According to DLPNO-CCSD(T)/CBS//B3LYP-D4 plus ωB97M-V/SMD solvation with no outer waters, the ligand-exchange equilibrium [TiF(OH)3(H2O)2] + HF ⇌ [TiF2(OH)2(H2O)2] + H2O in water (remark: not checked against measurements, and ωB97M-V/SMD's mean absolute error on binding constants is 8.1 log units) has a log10 of the equilibrium constant at 25 °C of 9.9.
At the PBEsol level, the In–vacancy complex (In_Al–V_Al) in AlN (aluminum nitride) (in the lowest-lying minimum on its diffusion path) (remark: a rival form or path lies close; not checked against measurements) shows a relaxation volume (charge -3, Fermi level at the valence band top) of 13.4 Å³ and a relaxation volume (charge -3, Fermi level at the conduction band bottom) of -6.4 Å³.
At the r2SCAN level, antipolar orthorhombic (Pbca) ZrO2 with Gd on 6.25% of the cation sites, Ti on 3.12% of the cation sites and compensating vacancies on 1.56% of the O sites (stress-free, one quasi-random Zr29Gd2TiO63 cell) (remark: not checked against measurements) shows a shortest edge of the pseudocubic cell of 5.077 Å, a middle edge of the pseudocubic cell of 5.104 Å and a longest edge of the pseudocubic cell of 5.282 Å.
At the r2SCAN-D4//ωB97X-D3(BJ) level, the Br⁻ + PtBr(CO)2⁺ ion-pair channel of gas-phase PtBr2(CO)2 under electron impact (remark: not checked against measurements) shows a thermochemical threshold energy at 0 K of 7.98 eV.
At the rev-vdW-DF2//r2SCAN+rVV10 level, AlCl3 adsorbed on fluorinated bixbyite Y2O3(111), with 9.3 F per nm² (coverage 0.52 per nm², intact) (remark: not checked against measurements; one of several forms of this termination) shows an adsorption energy (against half a free Al2Cl6 molecule) of -2.20 eV.
At the r2SCAN level, substitutional Ru (Ru_C) in diamond (carbon) (total spin moment of 0 μB in the 0 charge state and 1 μB in the -1 charge state) (remark: one charge would lose its carrier to a band; this method missed its lab check) shows a transition level above valence band (0/-1) of 4.39 eV and a transition level below conduction band (0/-1) of -0.03 eV.
At the r2SCAN level, an extra Ru atom in amorphous HfO2 (charge 0, mean over cells' lowest sites) (remark: not checked against measurements; a learned potential made the glass) shows a solution energy (against bulk Ru) of 3.02 eV and a solution energy (against a free Ru atom) of -3.25 eV.
According to optB88-vdW//rev-vdW-DF2, dissociation of adsorbed Ru(cyclo[CH2CHCHCHCHCH])(CO)3 into Ru(CO)3* and cyclo[CH2CHCHCHCHCH]* on Ru(0001) (remark: this method puts whole depositions too far uphill) has a reaction energy (each species adsorbed separately) of -1.04 eV.
At the r2SCAN with semicore states level, a Zn atom (bonded to 4 O at 1.95 to 2.05 Å) (the higher in coupling of 2 such) in amorphous In-Zn oxide (In:Zn = 1:3) (defect-free, quenched sample 4) (remark: such values missed their lab check; a learned potential made the glass) shows a quadrupole coupling C_Q of ⁶⁷Zn of 19.6 MHz.
At the ωB97M-V//ωB97X-D3(BJ) level, SnF(OH)2⁻ formation by gas-phase elimination of atomic F from SnF2(OH)2⁻ (remark: not checked against measurements) shows a dissociation energy at 0 K of 3.10 eV.
According to r2SCAN + SOC + Boltzmann transport with a constant mean free path, cubic LiPdIn2 in Fm-3m (after r2SCAN structural relaxation) (remark: the same calculation in r2SCAN missed its lab check) has an apparent carrier density from the size of the mean Hall coefficient at 295 K of 3.31 ×10²² cm⁻³ and a Hall mobility at 295 K per nm of mean free path of 1.54 cm²/(V s).
According to transition-state theory on ωB97M-V//r2SCAN+rVV10, the reaction C2H3O2* + H2 → AcOH + H* at a full inhibitor layer of acetic acid (bound by AcOH + OH* → C2H3O2* + H2O; 0.7 per nm²) on methylated amorphous SiO2 with 2.8 Si-CH3/nm² and 1.4 OH/nm² (model of SiOCH) (supercell area 1.45 nm², p_gas = 10 Pa) (remark: r2SCAN+rVV10 missed its lab check on layers' densities and losses; one patch of a glass that a learned potential made; the slab may have a lower form) has a Arrhenius activation energy of the reaction from the adsorbed state (250 °C) of 1.68 eV, a log10 of the rate constant of the reaction from the adsorbed state in s⁻¹ (250 °C) of -6.6, a log10 of the reverse rate constant in s⁻¹ (250 °C) of 2.9, a Arrhenius activation energy of desorption of the gaseous product (250 °C) of 0.38 eV, a log10 of the rate constant of desorption of the gaseous product in s⁻¹ (250 °C) of 12.4 and a log10 of the reaction probability per collision (250 °C) of -19.1.